Calculated properties

1. BaMgAg2Zn (space group Imm2): r²SCAN states at the Fermi level per eV per atom of its element (Ba 5d) 0.74, states at the Fermi level per eV per atom of its element (Ag 4d) 0.028, states at the Fermi level per eV per atom of its element (Zn 3d) 0.005
2. Sc3Zr3RhTe2 (space group P-62m): r²SCAN width of hyperbolic range 0.00 eV, mean interband ε2 from 800 to 2500 nm 36